Simulation summary

PET-OMat-S (machine-learned potential) predicts that Cd1 Cs1 Li1 Se2 (I-4m2) (remark: without LO-TO splitting) has an ω_max(Γ) of 279 cm^-1.
DFT-r2SCAN predicts that TaZr3CN3 (Pmm2) has an average volume per atom of 11.9 Å^3/atom.
r2SCAN+D3(BJ) gives H6 Li2 O6 Pt1 (P-3) an average volume per atom of 7.2 Å^3/atom.
PET-MAD-S 1.6 (machine-learned potential) predicts that NaCl-type cesium fluoride ((001) biaxial strain, ε = +1.5%) has an E_strain of 2.025 meV per atom and an average in-plane normal stress (+ tensile, − compressive) of 0.754 GPa.
DFT-PBEsol predicts that C1 N2 Nb3 (Amm2) has a ΔEf of -0.97 eV per atom.
DFT-HSE06 gives Au1 In1 Zr1 (F-43m) (remark: doubtful: it includes the strain energy of another functional's geometry) a ΔEf of -0.57 eV per atom.
MACE-MPA-0 (machine-learned potential) predicts that ordered PbS0.8Se0.2 (R3m) has a lowest Γ-point phonon frequency excluding acoustic modes (imaginary reported as negative) of 29.51 cm^-1.
PET-OMat-S (machine-learned potential) gives ordered Sc0.75Al0.25N (Cmmm) ((001) biaxial strain, ε = -1%) an E_strain of 3.175 meV per atom and an average in-plane normal stress (+ tensile, − compressive) of -4.733 GPa.
r2SCAN+D3(BJ) predicts that downeyite (selenium dioxide) ((001) biaxial strain, ε = -2%) has an E_strain of 2.437 meV per atom and an average in-plane normal stress (+ tensile, − compressive) of -1.404 GPa.
PET-MAD-S 1.6 (machine-learned potential) gives Al3 Au1 Rh2 Zr3 (P-62m) a K0 of 144 GPa.
PET-OMat-S (machine-learned potential) predicts that ordered In0.25Al0.75P0.5Sb0.5 (R3m) ((0001) biaxial strain, ε = +0.5%) has a lowest Γ-point phonon frequency excluding acoustic modes (imaginary reported as negative) of 40.76 cm^-1.
DFT-r2SCAN gives SrGaB2O6 (R-3) (+0.5% biaxial strain in the (0001) plane) an a of 4.881 Å, a cell parameter along the c axis of 16.51 Å, a ρ_calc of 4.020 g/cm³, an average nearest-neighbor distance ⟨dNN⟩ of 1.546 Å, a shortest Ga nearest-neighbour distance of 1.976 Å and a longest Ga bond length in the first coordination shell of 1.976 Å.
Stillinger-Weber (force field) predicts that Hg3CdSeTe3 (Pmm2) has a lowest Γ-point phonon frequency excluding acoustic modes (imaginary reported as negative) of 40.77 cm^-1.
rVV10 gives GeAsSe (Pnna) (+1.5% uniaxial strain along [010]) a calculated bandgap of 1.02 eV.
DFT-r2SCAN gives Ac1 As4 Cs2 La1 Li4 (C2/m) a ΔEf of -1.08 eV per atom.
DFT-r2SCAN gives Cl1 F1 Lu2 O6 S2 (Pm) a static relative permittivity of 7.2.